DFT (LDA) run on GeSi3C3Sn (P3m1), Pb_{Ge} defect, site fraction 1/4 finished: density of states within about 0.4 eV of the Fermi level = 0.191 states/eV per atom
LAK run on TaNbCo4 (F-43m), neutral Ta vacancy, 24-atom cell finished: density of states within about 0.4 eV of the Fermi level = 0.865 states/eV per atom, spin polarisation near the Fermi level = -30.64 %, largest spin moment on one atom = 1.991 μB
vdW-DF-cx run on zirconium diarsenide (Pnma) finished: density of states within about 0.4 eV of the Fermi level = 0.177 states/eV per atom
rev-vdW-DF2 run on TiMoSeTe3 (P3m1), P substituting for Te (site 1 of 3), 1 in 12 finished: density of states within about 0.4 eV of the Fermi level = 0.443 states/eV per atom